Simulation summary

When the neutral V_{In} defect (site 3 of 8) in monoclinic In8P3AsSb4 [Pm] (pure-element reservoirs, 32-atom supercell) is calculated with r2SCAN+SOC (remark: doubtful: it includes the strain energy of another functional's geometry), the defect formation energy is 3.09 eV.
When a neutral N vacancy (site 1 of 3) in Nb4VN5 [P-6m2] (40-atom cell, from the pure elements) is calculated with vdW-DF2 (remark: doubtful: it includes the strain energy of another functional's geometry), the defect formation energy is 3.93 eV.